Simulation summary

When Ag2ZnSiTe4 (space group #121) is calculated with r2SCAN+rVV10 and r2SCAN, the mean longitudinal polar phonon is 22 meV.